Calculated properties

Cu6Pt7NiCo2 (P1) | DFT-r2SCAN | net magnetic moment μ: 0.39 μB per atom
CoIr(10-11) surface (R-3m), film thickness 9.1 Å | DFT-HSE06 (remark: doubtful: the cells may be in different spin or electronic states, so their differences needn't come from the stated change) | net magnetic moment μ: 1.07 μB per atom